Computed values

Formula	Symmetry	Functional	Lowest zone-centre optic mode frequency (negative when imaginary) [1/cm]
Mg2ScN	R-3m	DFT-PBEsol	59.35
cubic AgCr4MnSe8	F-43m	PET-OMat-S (machine-learned potential)	81.11
tetragonal Hf2NbGe2	P4/mbm	MACE-MPA-0 (machine-learned potential)	64.41
Al3Se3S	R-3m	SevenNet-0 (machine-learned potential)	70.01